Simulation summary

monoclinic Al2HgLi2S5 [Cm, no. 8], phosphorus incorporated on the sulfur sublattice
functional: the study of a defect (r2SCAN, against HSE06's band edges, with one trapped carrier's self-interaction removed)
formation energy of the defect with the Fermi level at mid-gap, under growth conditions that favour it: 1.11 eV

Tl2CS3 [Cmcm]
functional: r2SCAN+rVV10
formation energy per atom: -0.1 eV atom⁻¹
experimental value: Tl2CS3 (phase not stated): formation enthalpy -87.9 kJ/mol (298 K)

monoclinic NiO10P2V2 [P21/c, no. 14], neutral missing vanadium atom
functional: r2SCAN+U
M_tot(with vacancy) − M_tot(pristine): 3 μB

B1 yttrium(III) nitride
functional: HSE06 hybrid DFT
theoretical band gap Eg: 1.1 eV
experimental value: band gap 1.5 eV

orthorhombic B2MoO6 [Pmn21, no. 31]
functional: r2SCAN+U+rVV10
formation energy per atom: -2.2 eV atom⁻¹

trigonal Ga8Mn9S20 [P3m1, no. 156]
functional: r2SCAN meta-GGA
bulk modulus K: 22 GPa

Y2Si2O7 [P2/c]
functional: r2SCAN+rVV10
bulk modulus K: 131 GPa
experimental value: Y2Si2O7 (γ, P21/c): bulk modulus 112 GPa (ceramic)

tetragonal Cd2CuGaTe4 [I-42m, no. 121]
functional: HSE06+D3
formation energy per atom: -0.4 eV atom⁻¹

orthorhombic AsGa3Sb2 [Cmc21, no. 36]
functional: HSE06 hybrid DFT
theoretical band gap Eg: 0.9 eV

monoclinic Co9Fe5NiSi5 [P21, no. 4]
functional: r2SCAN meta-GGA
V/N: 11 Å³/atom

orthorhombic Pd15Se2 [Cmmm, no. 65]
functional: r2SCAN meta-GGA
shear modulus G: 44 GPa
tensile modulus: 120 GPa

AgTa3S6 [P321]
functional: r2SCAN+rVV10
D_calc: 6.85 g/cm3
decomposition energy (negative if stable): 17 meV/atom
cohesive energy: 5.75 eV atom⁻¹
DOS at the Fermi level: 0.43 per eV per atom

hexagonal Gd2H2KS2 [P63/mmc, no. 194]
functional: r2SCAN meta-GGA
surface energy for the energetically favored orientation and termination: 0.41 J m⁻²
work function Φ for the most stable facet and termination: 2.97 eV

(110)-oriented cubic strontium aluminum niobate surface [Fm-3m, no. 225]
functional: r2SCAN meta-GGA
E_surf: 1.5 J m⁻²

triclinic NiO7Se2 [P-1, no. 2]
functional: r2SCAN+U+rVV10
formation energy per atom: -0.8 eV atom⁻¹

Pd2Cu3Hg2 [I4mm], (105) surface
functional: r2SCAN meta-GGA
E_surf: 1.1 J m⁻²

triclinic MnNi13O14 [P-1, no. 2]
functional: r2SCAN+U
bulk modulus K: 208 GPa

trigonal PdTe2Zr [P3m1, no. 156]
functional: r2SCAN meta-GGA
net magnetization: 0.0 μB/atom

orthorhombic BMoRe2 [Cmcm, no. 63]
functional: GGA-PBEsol
shear modulus G: 185 GPa
tensile modulus: 475 GPa

tetragonal Cd4STe3 [I-42m, no. 121]
functional: r2SCAN meta-GGA
theoretical band gap Eg: 1.1 eV

SrIn2Se4 [Pnma]
functional: r2SCAN+rVV10
theoretical band gap Eg: 1.0 eV

cubic BiIn32P31 [P-43m, no. 215]
functional: r2SCAN+rVV10
shear modulus G: 33 GPa
tensile modulus: 86 GPa

tetragonal AlIO3Sr2 [P4/nmm, no. 129]
functional: HSE06 hybrid DFT
theoretical band gap Eg: 3.9 eV

monoclinic Cu2In2LiNa2S10Tl3 [C2, no. 5]
functional: HSE06 hybrid DFT
theoretical band gap Eg: 1.1 eV

monoclinic GdGe30LiSe8Te24 [Cm, no. 8]
functional: r2SCAN+rVV10
remark: the magnetic order is undecided
maximum on-site magnetic moment: 7.04 μB

cubic AlBaCaO6Ta [F-43m, no. 216]
functional: r2SCAN meta-GGA
V/N: 12 Å³/atom

(13-2)-oriented monoclinic CaCu2LaSi3SrZn surface [C2/m, no. 12]
functional: r2SCAN meta-GGA
work function Φ: 3.5 eV

trigonal Be8BiPbSi8Zr9 [P-3m1, no. 164]
functional: r2SCAN meta-GGA
V/N: 16 Å³/atom

monoclinic Al14Ba4TeZr4 [P2/m, no. 10]
functional: GGA-PBEsol
net magnetization: 0.0 μB/atom

monoclinic CuF32Pa4Tl11 [Cm, no. 8]
functional: PBE0
decomposition energy (negative if stable): 18 meV/atom

orthorhombic Cu3Ga2Ge5Ni8Zn [Amm2, no. 38]
functional: r2SCAN meta-GGA
formation energy per atom: -0.2 eV atom⁻¹

rhombohedral As2Ca3CdS2Zn [R3m, no. 160]
functional: r2SCAN+rVV10
formation energy per atom: -1.5 eV atom⁻¹